With PBEsol, we obtain for Si: silicon with 2 Si and 1 Sn added, structure 12b153 an energy difference ΔE with respect to the starting configuration of 0.63 eV.